Simulation summary

MS-PBEl gives gallium substituting for arsenic in Ni2As [Fm-3m] (6.25% Ga) a density of electronic states g(E) within roughly 0.4 eV on either side of the Fermi level of 0.799 states/eV per atom.
DFT-PBEsol predicts that Ca8Ir8SO27 [C2] has a density of electronic states g(E) within roughly 0.4 eV on either side of the Fermi level of 0.651 states/eV per atom.
MS1 predicts that neutral hydrogen in an interstitial position in Hf2V2C3N [Pmmm] (32-atom cell) has a density of electronic states g(E) within roughly 0.4 eV on either side of the Fermi level of 0.456 states/eV per atom.
DFT-r2SCAN predicts that Zr2AgAl2 [P4/mbm] has a density of electronic states g(E) within roughly 0.4 eV on either side of the Fermi level of 0.460 states/eV per atom.
optB88-vdW gives Hf3Zr2C2N3 [C2/m] a density of electronic states g(E) within roughly 0.4 eV on either side of the Fermi level of 0.228 states/eV per atom.
DFT-HSE06 predicts that a neutral vacant palladium site in Ba4Pd3 [I-43d] (28-atom cell) has a density of electronic states g(E) within roughly 0.4 eV on either side of the Fermi level of 0.503 states/eV per atom.
r²SCAN+rVV10 gives a neutral aluminum-on-magnesium antisite (8-fold site) in Mg4Sc5Al [P4/mmm] (40-atom cell) a density of electronic states g(E) within roughly 0.4 eV on either side of the Fermi level of 0.839 states/eV per atom.
r²SCAN+SOC predicts that a neutral Mo vacancy (site 1 of 2) in a sheet of TaMo2S6 (27-atom cell) has a density of electronic states g(E) within roughly 0.4 eV on either side of the Fermi level of 0.453 states/eV per atom.
HSEsol gives Pt5GeP [P4/mmm] a density of electronic states g(E) within roughly 0.4 eV on either side of the Fermi level of 0.310 states/eV per atom.
DFT-r2SCAN gives silver substituting for ruthenium (site 5 of 5) in Ru5Co [P-3m1] (2.5% Ag) a density of electronic states g(E) within roughly 0.4 eV on either side of the Fermi level of 0.874 states/eV per atom, a spin polarization ratio near the Fermi energy of -7.92 %, a M_tot per cell of 12.28 μB and a largest on-site spin moment of 1.807 μB.
DFT-HSE06 predicts that W4Re3MoSn4 [Amm2] has a density of electronic states g(E) within roughly 0.4 eV on either side of the Fermi level of 0.307 states/eV per atom.
optB88-vdW gives molybdenum substituting for vanadium in L10 VIr (1 in 16) a density of electronic states g(E) within roughly 0.4 eV on either side of the Fermi level of 1.032 states/eV per atom.
GAM gives Au substituting for Pt in BaPtN [P42/mmc] (1 in 8) a density of electronic states g(E) within roughly 0.4 eV on either side of the Fermi level of 0.393 states/eV per atom.
DFT-HSE06 gives a neutral vacant strontium site (14-fold site) in Sr5InGe2 [Fmmm] (32-atom cell) a density of electronic states g(E) within roughly 0.4 eV on either side of the Fermi level of 0.698 states/eV per atom.
DFT-PBEsol predicts that YScSe2 [P4/mmm] has a density of electronic states g(E) within roughly 0.4 eV on either side of the Fermi level of 0.590 states/eV per atom.
revTPSS predicts that a neutral vacant palladium site in Mg4RhPd2Ag [R-3m] (32-atom cell) has a density of electronic states g(E) within roughly 0.4 eV on either side of the Fermi level of 0.403 states/eV per atom.